DFT results

With r2SCAN, we obtain for LiGaS2 (Pna21) an E_form of -1.19 eV/atom.
With r2SCAN+U, we obtain for GdCuW2O8 (P-1) an E_form of -2.38 eV/atom.
Calculations on tetragonal Pt2NiFe (No. 123) with r2SCAN yield an E_form of -0.30 eV/atom.
With r2SCANh, we obtain for monoclinic SbB3O6 (No. 5) an E_form of -2.30 eV/atom.
In the lab, Cr3B4 (Immm) shows a formation enthalpy of -281.2 kJ/mol (orthorhombic, 298 K). Calculations on Cr3B4 (Immm) with r2SCAN yield an E_form of -0.39 eV/atom.
Calculations on hexagonal Cr3Ta2Si (No. 194) with r2SCAN yield an E_form of -0.28 eV/atom.
Calculations on monoclinic MgP2 (No. 12) with r2SCAN+rVV10 yield an E_form of -0.23 eV/atom.
With r2SCAN+rVV10, we obtain for rhombohedral Ge2TeSe (No. 160) an E_form of -0.10 eV/atom.
With r2SCAN, we obtain for Mg2ZnS3 (Cc) an E_form of -1.42 eV/atom.
With r2SCAN+rVV10, we obtain for La2O2Te (I4/mmm) an E_form of -3.34 eV/atom.
With r2SCAN+rVV10, we obtain for Na3Cd2In9 (Immm) an E_form of -0.15 eV/atom.
Calculations on cubic Os2Zr4N (No. 227) with r2SCAN yield an E_form of -0.92 eV/atom.
With optB86b-vdW, we obtain for 3R-CaGe2 an E_form of -0.55 eV/atom.
Calculations on monoclinic V3Si2O8 (No. 7) with r2SCAN+U yield an E_form of -2.73 eV/atom.
Calculations on A15 Mo3Pt (Pm-3n) with r2SCAN yield an E_form of -0.10 eV/atom.
With r2SCAN, we obtain for cubic SnRh4Sb12 (No. 204) an E_form of -0.34 eV/atom.